Computed values

DFT (r2SCAN) run on SrTiO3 (P21/m) finished: average Bader charge of Sr = 1.65 e, average Bader charge of Ti = 2.25 e, average Bader charge of O = -1.30 e
DFT (r2SCAN) run on ScPd2AgGa2 (P-3m1) finished: unscreened plasma energy of the conduction electrons = 5.82 eV, lowest principal unscreened plasma frequency = 5.20 eV, first (lowest) plasmon energy = 12.76 eV, −ε1/ε2 at 633 nm = 0.85, solar-weighted absorptance of an optically thick sample = 34 %, visible light transmittance of a 10 nm film = 41 %